Relaxed structures from a DFT study of SiH2I adsorbed on Si-terminated CoSi2(111) precovered with 3.6 CO per nm²

They can include metastable forms and reference structures, such as a clean host or a free molecule. Learned potentials proposed many of the starting structures, and made any amorphous part.

A slab (C4Co36H2IO4Si73), relaxed in rev-vdW-DF2 with the first 54 atoms held:
120
Lattice="11.3475 0 0 -5.6737 9.8272 0 0 0 27.5" pbc="T T F"
Si 0 2.184 6
Si 3.783 2.184 6
Si 7.565 2.184 6
Si -1.891 5.46 6
Si 1.891 5.46 6
Si 5.674 5.46 6
Si -3.782 8.735 6
Si 0 8.735 6
Si 3.783 8.735 6
Co 1.891 1.092 6.772
Co 5.674 1.092 6.772
Co 9.456 1.092 6.772
Co 0 4.368 6.772
Co 3.783 4.368 6.772
Co 7.565 4.368 6.772
Co -1.891 7.643 6.772
Co 1.891 7.643 6.772
Co 5.674 7.643 6.772
Si 0 0 7.544
Si 3.783 0 7.544
Si 7.565 0 7.544
Si -1.891 3.276 7.544
Si 1.891 3.276 7.544
Si 5.674 3.276 7.544
Si -3.783 6.552 7.544
Si 0 6.552 7.544
Si 3.783 6.552 7.544
Si 1.891 1.092 9.088
Si 5.674 1.092 9.088
Si 9.456 1.092 9.088
Si 0 4.368 9.088
Si 3.783 4.368 9.088
Si 7.565 4.368 9.088
Si -1.891 7.643 9.088
Si 1.891 7.643 9.088
Si 5.674 7.643 9.088
Co 0 0 9.861
Co 3.783 0 9.861
Co 7.565 0 9.861
Co -1.891 3.276 9.861
Co 1.891 3.276 9.861
Co 5.674 3.276 9.861
Co -3.783 6.552 9.861
Co 0 6.552 9.861
Co 3.783 6.552 9.861
Si 0 2.184 10.633
Si 3.783 2.184 10.633
Si 7.565 2.184 10.633
Si -1.891 5.46 10.633
Si 1.891 5.46 10.633
Si 5.674 5.46 10.633
Si -3.782 8.735 10.633
Si 0 8.735 10.633
Si 3.783 8.735 10.633
Si 11.329 0.023 12.161
Si 1.896 3.282 12.162
Si 5.643 3.293 12.17
Si 9.444 3.264 12.172
Si -3.776 6.568 12.17
Si -0.012 6.578 12.162
Si 3.753 6.552 12.163
Si -1.918 9.812 12.161
Si 1.893 9.823 12.16
Co 7.529 2.181 12.941
Co -1.883 5.457 12.943
Co 5.662 5.494 12.943
Co 0.01 2.204 12.995
Co 3.766 2.159 12.988
Co 1.859 5.475 12.977
Co 3.778 8.726 12.972
Co -3.821 8.751 13.006
Co -0.002 8.753 12.974
Si 1.875 1.098 13.738
Si 5.658 1.095 13.702
Si 9.438 1.101 13.675
Si -0.013 4.381 13.716
Si 3.77 4.376 13.666
Si 7.551 4.379 13.67
Si -1.904 7.646 13.691
Si 1.879 7.653 13.727
Si 5.65 7.651 13.721
Si 7.482 2.192 15.209
Si -1.879 5.432 15.216
Si 5.663 5.521 15.22
Si 3.77 8.698 15.246
Si 0.009 8.769 15.245
Si -0.009 2.235 15.272
Si 3.78 2.155 15.268
Si 1.838 5.492 15.254
Si -3.849 8.735 15.284
Co 9.423 1.107 15.977
Co 3.761 4.37 15.957
Co 7.54 4.381 15.988
Co -1.912 7.644 16.008
Co 1.879 7.652 16.215
Co 1.86 1.098 16.39
Co 5.636 1.104 16.367
Co -0.026 4.375 16.371
Co 5.641 7.653 16.4
Si 7.613 0.035 16.608
Si 11.219 0.063 16.628
Si 9.323 3.233 16.629
Si 1.956 3.347 16.626
Si 5.653 3.4 16.631
Si -3.716 6.491 16.646
Si -0.063 6.625 16.641
Si -1.914 9.727 16.64
Si 3.734 6.454 16.711
C 1.867 1.135 18.137
C 5.616 1.207 18.107
C -0.184 4.296 18.109
C 5.879 7.736 18.128
Si 2.036 7.862 18.489
H 3.063 8.82 19.02
O 1.871 1.164 19.299
O 5.598 1.268 19.268
O -0.293 4.242 19.265
O 6.048 7.811 19.275
H 0.787 8.078 19.286
I 3.022 5.781 19.653

A slab (C4Co36H2IO4Si73), relaxed in rev-vdW-DF2 with the first 54 atoms held:
120
Lattice="11.3475 0 0 -5.6737 9.8272 0 0 0 27.5" pbc="T T F"
Si 0 2.184 6
Si 3.783 2.184 6
Si 7.565 2.184 6
Si -1.891 5.46 6
Si 1.891 5.46 6
Si 5.674 5.46 6
Si -3.782 8.735 6
Si 0 8.735 6
Si 3.783 8.735 6
Co 1.891 1.092 6.772
Co 5.674 1.092 6.772
Co 9.456 1.092 6.772
Co 0 4.368 6.772
Co 3.783 4.368 6.772
Co 7.565 4.368 6.772
Co -1.891 7.643 6.772
Co 1.891 7.643 6.772
Co 5.674 7.643 6.772
Si 0 0 7.544
Si 3.783 0 7.544
Si 7.565 0 7.544
Si -1.891 3.276 7.544
Si 1.891 3.276 7.544
Si 5.674 3.276 7.544
Si -3.783 6.552 7.544
Si 0 6.552 7.544
Si 3.783 6.552 7.544
Si 1.891 1.092 9.088
Si 5.674 1.092 9.088
Si 9.456 1.092 9.088
Si 0 4.368 9.088
Si 3.783 4.368 9.088
Si 7.565 4.368 9.088
Si -1.891 7.643 9.088
Si 1.891 7.643 9.088
Si 5.674 7.643 9.088
Co 0 0 9.861
Co 3.783 0 9.861
Co 7.565 0 9.861
Co -1.891 3.276 9.861
Co 1.891 3.276 9.861
Co 5.674 3.276 9.861
Co -3.783 6.552 9.861
Co 0 6.552 9.861
Co 3.783 6.552 9.861
Si 0 2.184 10.633
Si 3.783 2.184 10.633
Si 7.565 2.184 10.633
Si -1.891 5.46 10.633
Si 1.891 5.46 10.633
Si 5.674 5.46 10.633
Si -3.782 8.735 10.633
Si 0 8.735 10.633
Si 3.783 8.735 10.633
Si 3.779 0.002 12.149
Si 7.537 0.018 12.172
Si -1.89 3.288 12.165
Si 1.862 3.28 12.168
Si 5.664 3.263 12.172
Si -3.798 6.579 12.153
Si -0.03 6.551 12.16
Si 3.785 6.569 12.178
Si 5.662 9.817 12.161
Co 3.751 2.176 12.949
Co 1.875 5.478 12.922
Co 5.682 5.458 12.943
Co -0.013 2.162 12.994
Co 7.573 2.202 13
Co -1.929 5.482 12.99
Co -0.023 8.725 12.975
Co -3.775 8.756 13.003
Co 3.755 8.758 12.976
Si 1.879 1.101 13.712
Si 5.657 1.1 13.692
Si 9.441 1.098 13.738
Si -0.015 4.377 13.672
Si 3.768 4.375 13.663
Si 7.547 4.377 13.718
Si 1.873 7.65 13.716
Si 5.658 7.649 13.685
Si -1.906 7.655 13.713
Si 3.709 2.192 15.22
Si 5.664 5.432 15.214
Si 1.888 5.495 15.185
Si -0.041 8.7 15.25
Si 0.006 2.163 15.275
Si 7.553 2.222 15.283
Si -1.953 5.508 15.264
Si 3.722 8.748 15.255
Si -3.76 8.781 15.277
Co 5.649 1.099 16.006
Co -0.027 4.384 15.971
Co 3.76 4.378 15.978
Co 5.649 7.655 15.997
Co 1.86 7.641 16.186
Co 1.859 1.118 16.404
Co 9.431 1.107 16.374
Co 7.539 4.377 16.372
Co -1.921 7.654 16.41
Si 7.457 0.004 16.629
Si 5.545 3.24 16.648
Si -1.823 3.349 16.619
Si 0.018 6.48 16.638
Si 3.802 6.523 16.618
Si 7.442 6.604 16.633
Si 5.645 9.736 16.641
Si 3.843 0.07 16.661
Si 1.874 3.423 16.661
C 1.824 1.177 18.148
C 9.42 1.199 18.119
C 7.515 4.332 18.118
C -1.998 7.605 18.154
Si 1.878 7.685 18.503
H 3.121 8.267 19.107
H 0.722 8.391 19.145
O 1.801 1.207 19.309
O 9.422 1.275 19.278
O 7.507 4.309 19.279
O -2.067 7.576 19.313
I 1.761 5.46 19.736

A slab (C4Co36H2IO4Si73), relaxed in rev-vdW-DF2 with the first 54 atoms held:
120
Lattice="11.3475 0 0 -5.6737 9.8272 0 0 0 27.5" pbc="T T F"
Si 0 2.184 6
Si 3.783 2.184 6
Si 7.565 2.184 6
Si -1.891 5.46 6
Si 1.891 5.46 6
Si 5.674 5.46 6
Si -3.782 8.735 6
Si 0 8.735 6
Si 3.783 8.735 6
Co 1.891 1.092 6.772
Co 5.674 1.092 6.772
Co 9.456 1.092 6.772
Co 0 4.368 6.772
Co 3.783 4.368 6.772
Co 7.565 4.368 6.772
Co -1.891 7.643 6.772
Co 1.891 7.643 6.772
Co 5.674 7.643 6.772
Si 0 0 7.544
Si 3.783 0 7.544
Si 7.565 0 7.544
Si -1.891 3.276 7.544
Si 1.891 3.276 7.544
Si 5.674 3.276 7.544
Si -3.783 6.552 7.544
Si 0 6.552 7.544
Si 3.783 6.552 7.544
Si 1.891 1.092 9.088
Si 5.674 1.092 9.088
Si 9.456 1.092 9.088
Si 0 4.368 9.088
Si 3.783 4.368 9.088
Si 7.565 4.368 9.088
Si -1.891 7.643 9.088
Si 1.891 7.643 9.088
Si 5.674 7.643 9.088
Co 0 0 9.861
Co 3.783 0 9.861
Co 7.565 0 9.861
Co -1.891 3.276 9.861
Co 1.891 3.276 9.861
Co 5.674 3.276 9.861
Co -3.783 6.552 9.861
Co 0 6.552 9.861
Co 3.783 6.552 9.861
Si 0 2.184 10.633
Si 3.783 2.184 10.633
Si 7.565 2.184 10.633
Si -1.891 5.46 10.633
Si 1.891 5.46 10.633
Si 5.674 5.46 10.633
Si -3.782 8.735 10.633
Si 0 8.735 10.633
Si 3.783 8.735 10.633
Si 7.568 0.013 12.176
Si 11.326 0.016 12.16
Si 1.88 3.297 12.151
Si 5.643 3.296 12.171
Si 9.455 3.275 12.155
Si 3.774 6.544 12.174
Si -3.78 6.57 12.164
Si -0.028 6.55 12.162
Si -1.912 9.813 12.166
Co 3.748 2.175 12.939
Co 7.547 2.215 12.944
Co -0.003 8.731 12.927
Co 0.009 2.206 12.989
Co -1.903 5.443 12.994
Co 1.86 5.474 12.977
Co 5.684 5.485 12.998
Co 3.781 8.725 12.974
Co -3.82 8.751 13.004
Si 1.875 1.102 13.709
Si 5.655 1.096 13.667
Si 9.439 1.102 13.67
Si -0.01 4.38 13.716
Si 3.767 4.372 13.671
Si 7.551 4.377 13.717
Si -1.902 7.652 13.69
Si 1.879 7.654 13.722
Si 5.654 7.652 13.749
Si 3.728 2.14 15.209
Si 7.504 2.232 15.212
Si 0.012 8.746 15.189
Si 0.02 2.227 15.259
Si -1.898 5.426 15.268
Si 1.839 5.49 15.256
Si 5.671 5.47 15.286
Si 3.748 8.713 15.256
Si -3.817 8.787 15.28
Co 5.644 1.095 15.994
Co 9.43 1.111 15.968
Co 3.756 4.359 15.962
Co -1.909 7.651 16.008
Co 1.882 7.649 16.195
Co 1.857 1.095 16.381
Co -0.03 4.379 16.387
Co 7.533 4.384 16.369
Co 5.639 7.649 16.404
Si 7.533 0.079 16.6
Si 11.222 0.066 16.62
Si 5.548 3.221 16.636
Si 9.413 3.181 16.623
Si 1.955 3.334 16.636
Si -3.717 6.608 16.617
Si -0.054 6.642 16.64
Si 3.72 6.447 16.734
Si -1.816 9.786 16.657
C 1.892 1.086 18.125
C -0.163 4.36 18.128
C 7.447 4.384 18.112
C 5.852 7.764 18.133
Si 1.996 7.943 18.449
H 3.019 8.905 18.984
O 1.906 1.098 19.287
O -0.276 4.34 19.285
O 7.397 4.39 19.273
O 6.02 7.857 19.28
H 0.755 8.109 19.27
I 3.071 5.862 19.596

A slab (C4Co36H2IO4Si73), relaxed in rev-vdW-DF2 with the first 54 atoms held:
120
Lattice="11.3475 0 0 -5.6737 9.8272 0 0 0 27.5" pbc="T T F"
Si 0 2.184 6
Si 3.783 2.184 6
Si 7.565 2.184 6
Si -1.891 5.46 6
Si 1.891 5.46 6
Si 5.674 5.46 6
Si -3.782 8.735 6
Si 0 8.735 6
Si 3.783 8.735 6
Co 1.891 1.092 6.772
Co 5.674 1.092 6.772
Co 9.456 1.092 6.772
Co 0 4.368 6.772
Co 3.783 4.368 6.772
Co 7.565 4.368 6.772
Co -1.891 7.643 6.772
Co 1.891 7.643 6.772
Co 5.674 7.643 6.772
Si 0 0 7.544
Si 3.783 0 7.544
Si 7.565 0 7.544
Si -1.891 3.276 7.544
Si 1.891 3.276 7.544
Si 5.674 3.276 7.544
Si -3.783 6.552 7.544
Si 0 6.552 7.544
Si 3.783 6.552 7.544
Si 1.891 1.092 9.088
Si 5.674 1.092 9.088
Si 9.456 1.092 9.088
Si 0 4.368 9.088
Si 3.783 4.368 9.088
Si 7.565 4.368 9.088
Si -1.891 7.643 9.088
Si 1.891 7.643 9.088
Si 5.674 7.643 9.088
Co 0 0 9.861
Co 3.783 0 9.861
Co 7.565 0 9.861
Co -1.891 3.276 9.861
Co 1.891 3.276 9.861
Co 5.674 3.276 9.861
Co -3.783 6.552 9.861
Co 0 6.552 9.861
Co 3.783 6.552 9.861
Si 0 2.184 10.633
Si 3.783 2.184 10.633
Si 7.565 2.184 10.633
Si -1.891 5.46 10.633
Si 1.891 5.46 10.633
Si 5.674 5.46 10.633
Si -3.782 8.735 10.633
Si 0 8.735 10.633
Si 3.783 8.735 10.633
Si -1.89 9.824 12.144
Si 7.533 0.019 12.173
Si 1.89 3.282 12.167
Si 5.649 3.27 12.155
Si 9.441 3.283 12.182
Si -3.791 6.579 12.153
Si -0.034 6.57 12.172
Si 3.783 6.552 12.167
Si 5.664 9.819 12.167
Co 0.004 2.176 12.948
Co 1.875 5.479 12.922
Co 5.683 5.458 12.941
Co 3.757 8.737 12.928
Co 3.769 2.165 12.993
Co 7.53 2.203 13.005
Co -1.929 5.482 12.998
Co -0.021 8.746 13.037
Co -3.776 8.755 13.005
Si 1.876 1.102 13.706
Si 5.654 1.101 13.739
Si 9.443 1.096 13.687
Si -0.013 4.373 13.674
Si 3.768 4.379 13.662
Si 7.544 4.379 13.725
Si 1.882 7.646 13.714
Si -1.91 7.655 13.738
Si 5.654 7.651 13.679
Si 0.023 2.163 15.229
Si 1.887 5.495 15.186
Si 5.671 5.464 15.201
Si 3.743 8.712 15.193
Si 3.733 2.197 15.261
Si 7.526 2.22 15.29
Si -1.946 5.473 15.285
Si 0.007 8.729 15.314
Si -3.822 8.773 15.273
Co 9.433 1.096 16.002
Co -0.025 4.373 15.977
Co 3.763 4.381 15.975
Co 5.647 7.655 16.008
Co 1.873 7.635 16.193
Co 1.868 1.116 16.396
Co 5.651 1.108 16.392
Co 7.55 4.378 16.38
Co -1.915 7.65 16.412
Si 3.755 0.014 16.595
Si -1.807 3.227 16.641
Si 5.561 3.361 16.644
Si 0.032 6.464 16.646
Si 3.809 6.527 16.624
Si 7.643 0.001 16.65
Si 1.865 3.422 16.66
Si 7.44 6.604 16.652
Si 5.552 9.786 16.659
C 1.806 1.163 18.14
C 5.67 1.195 18.137
C 7.637 4.325 18.124
C -1.943 7.598 18.158
Si 1.992 7.683 18.508
H 3.234 8.295 19.085
H 0.83 8.353 19.174
O 1.783 1.183 19.301
O 5.663 1.263 19.296
O 7.677 4.3 19.284
O -1.98 7.574 19.318
I 1.937 5.451 19.738

A slab (C4Co36H2IO4Si73), relaxed in rev-vdW-DF2 with the first 54 atoms held:
120
Lattice="11.3475 0 0 -5.6737 9.8272 0 0 0 27.5" pbc="T T F"
Si 0 2.184 6
Si 3.783 2.184 6
Si 7.565 2.184 6
Si -1.891 5.46 6
Si 1.891 5.46 6
Si 5.674 5.46 6
Si -3.782 8.735 6
Si 0 8.735 6
Si 3.783 8.735 6
Co 1.891 1.092 6.772
Co 5.674 1.092 6.772
Co 9.456 1.092 6.772
Co 0 4.368 6.772
Co 3.783 4.368 6.772
Co 7.565 4.368 6.772
Co -1.891 7.643 6.772
Co 1.891 7.643 6.772
Co 5.674 7.643 6.772
Si 0 0 7.544
Si 3.783 0 7.544
Si 7.565 0 7.544
Si -1.891 3.276 7.544
Si 1.891 3.276 7.544
Si 5.674 3.276 7.544
Si -3.783 6.552 7.544
Si 0 6.552 7.544
Si 3.783 6.552 7.544
Si 1.891 1.092 9.088
Si 5.674 1.092 9.088
Si 9.456 1.092 9.088
Si 0 4.368 9.088
Si 3.783 4.368 9.088
Si 7.565 4.368 9.088
Si -1.891 7.643 9.088
Si 1.891 7.643 9.088
Si 5.674 7.643 9.088
Co 0 0 9.861
Co 3.783 0 9.861
Co 7.565 0 9.861
Co -1.891 3.276 9.861
Co 1.891 3.276 9.861
Co 5.674 3.276 9.861
Co -3.783 6.552 9.861
Co 0 6.552 9.861
Co 3.783 6.552 9.861
Si 0 2.184 10.633
Si 3.783 2.184 10.633
Si 7.565 2.184 10.633
Si -1.891 5.46 10.633
Si 1.891 5.46 10.633
Si 5.674 5.46 10.633
Si -3.782 8.735 10.633
Si 0 8.735 10.633
Si 3.783 8.735 10.633
Si 1.881 3.288 12.136
Si -0.012 0.019 12.16
Si 3.761 0.019 12.167
Si 7.559 0.019 12.174
Si 5.642 3.291 12.162
Si 9.452 3.279 12.154
Si -0.016 6.541 12.172
Si 3.776 6.538 12.172
Si 7.548 6.557 12.184
Co 7.545 2.214 12.944
Co -0.015 8.743 12.907
Co 3.785 8.733 12.927
Co 0.008 2.204 12.984
Co 3.748 2.203 13.002
Co -1.905 5.442 13
Co 1.879 5.445 12.997
Co 5.66 5.456 13.04
Co -3.808 8.758 12.977
Si 1.872 1.102 13.707
Si 5.661 1.098 13.679
Si 9.437 1.098 13.661
Si -0.012 4.374 13.714
Si 3.762 4.375 13.737
Si 7.553 4.37 13.74
Si -1.904 7.654 13.684
Si 1.878 7.658 13.669
Si 5.657 7.657 13.742
Si -0.016 2.196 15.242
Si 7.534 2.2 15.214
Si -0.004 8.765 15.166
Si 3.751 8.758 15.194
Si 3.751 2.17 15.269
Si -1.896 5.45 15.284
Si 1.849 5.493 15.266
Si 5.644 5.466 15.329
Si -3.812 8.803 15.261
Co 5.65 1.106 16.013
Co 9.431 1.112 15.972
Co -1.917 7.662 15.996
Co 1.87 7.664 15.994
Co 5.646 7.675 16.196
Co 1.86 1.112 16.397
Co -0.028 4.389 16.381
Co 3.754 4.388 16.411
Co 7.542 4.385 16.381
Si 7.546 0.008 16.641
Si 9.429 3.177 16.642
Si 1.859 3.296 16.567
Si -3.757 6.644 16.62
Si 11.221 0.027 16.653
Si 5.658 3.183 16.664
Si -0.02 6.702 16.663
Si 3.71 6.663 16.653
Si -1.813 9.777 16.671
C 1.93 1.167 18.142
C 7.612 4.379 18.126
C -0.056 4.457 18.127
C 3.707 4.383 18.156
Si 5.782 7.689 18.51
H -4.305 8.283 19.064
H 5.639 6.345 19.151
O 1.976 1.248 19.299
O 3.653 4.357 19.315
O 7.672 4.355 19.286
O -0.066 4.482 19.288
I 4.052 9.028 19.791

A slab (C4Co36O4Si72), relaxed in rev-vdW-DF2 with the first 54 atoms held:
116
Lattice="11.3475 0 0 -5.6737 9.8272 0 0 0 27.5" pbc="T T F"
Si 0 2.184 6
Si 3.783 2.184 6
Si 7.565 2.184 6
Si -1.891 5.46 6
Si 1.891 5.46 6
Si 5.674 5.46 6
Si -3.782 8.735 6
Si 0 8.735 6
Si 3.783 8.735 6
Co 1.891 1.092 6.772
Co 5.674 1.092 6.772
Co 9.456 1.092 6.772
Co 0 4.368 6.772
Co 3.783 4.368 6.772
Co 7.565 4.368 6.772
Co -1.891 7.643 6.772
Co 1.891 7.643 6.772
Co 5.674 7.643 6.772
Si 0 0 7.544
Si 3.783 0 7.544
Si 7.565 0 7.544
Si -1.891 3.276 7.544
Si 1.891 3.276 7.544
Si 5.674 3.276 7.544
Si -3.783 6.552 7.544
Si 0 6.552 7.544
Si 3.783 6.552 7.544
Si 1.891 1.092 9.088
Si 5.674 1.092 9.088
Si 9.456 1.092 9.088
Si 0 4.368 9.088
Si 3.783 4.368 9.088
Si 7.565 4.368 9.088
Si -1.891 7.643 9.088
Si 1.891 7.643 9.088
Si 5.674 7.643 9.088
Co 0 0 9.861
Co 3.783 0 9.861
Co 7.565 0 9.861
Co -1.891 3.276 9.861
Co 1.891 3.276 9.861
Co 5.674 3.276 9.861
Co -3.783 6.552 9.861
Co 0 6.552 9.861
Co 3.783 6.552 9.861
Si 0 2.184 10.633
Si 3.783 2.184 10.633
Si 7.565 2.184 10.633
Si -1.891 5.46 10.633
Si 1.891 5.46 10.633
Si 5.674 5.46 10.633
Si -3.782 8.735 10.633
Si 0 8.735 10.633
Si 3.783 8.735 10.633
Si -0.013 0.021 12.162
Si 7.569 0.015 12.182
Si 1.879 3.283 12.15
Si 5.648 3.296 12.178
Si 9.454 3.275 12.162
Si -0.029 6.548 12.167
Si 3.775 6.539 12.178
Si -3.781 6.566 12.172
Si -1.919 9.824 12.167
Co 3.75 2.181 12.947
Co 1.86 5.454 12.949
Co -0.014 8.739 12.908
Co 0.008 2.202 12.99
Co 7.552 2.214 12.95
Co -1.903 5.442 12.996
Co 5.684 5.478 13
Co 3.792 8.73 12.95
Co -3.815 8.754 12.996
Si 1.876 1.103 13.723
Si 5.658 1.099 13.676
Si 9.441 1.098 13.685
Si -0.012 4.374 13.721
Si 3.765 4.374 13.696
Si 7.553 4.373 13.747
Si -1.902 7.652 13.691
Si 1.877 7.65 13.676
Si 5.659 7.653 13.748
Si 3.733 2.153 15.221
Si 7.511 2.204 15.231
Si 1.817 5.473 15.222
Si 3.752 8.719 15.23
Si -0.002 8.761 15.17
Si 0.016 2.222 15.265
Si -1.884 5.445 15.278
Si 5.659 5.477 15.291
Si -3.814 8.79 15.278
Co 5.645 1.105 16.001
Co 9.428 1.103 15.993
Co 3.753 4.378 16.007
Co -1.914 7.659 16.003
Co 1.867 7.654 16.002
Co 1.858 1.103 16.369
Co -0.034 4.379 16.372
Co 7.535 4.384 16.364
Co 5.65 7.652 16.364
Si 7.527 0.005 16.643
Si 11.225 0.058 16.629
Si 9.42 3.181 16.631
Si 1.953 3.341 16.649
Si -3.716 6.616 16.622
Si 5.553 3.225 16.652
Si 3.656 6.511 16.653
Si -0.015 6.685 16.668
Si -1.809 9.788 16.669
C 1.879 1.055 18.114
C -0.064 4.423 18.117
C 7.483 4.387 18.11
C 5.622 7.615 18.111
O 1.879 1.031 19.276
O -0.087 4.438 19.278
O 7.458 4.395 19.272
O 5.614 7.597 19.273
